Calculated properties

## low-density a-InGaZnO4 (ρ = 5.24 g/cm³), mean spectrum of 8 random O atoms, defect-free, quenched sample 8, 1 eV broadening, energy scale calibrated to ZnO's measured peak
LAK with a full core hole on r²SCAN geometries results
remark: such values missed their lab check; a learned potential made the glass
E_onset (O K-edge, σ = 0.25 Mb): 531.77 eV
centroid energy of the O K-edge absorption spectrum between 528 and 548 eV: 538.30 eV
O K-edge XAS peak position (1st of 2 peaks): 534.1 eV
hν at the 2nd of 2 O K-edge absorption maxima: 537.5 eV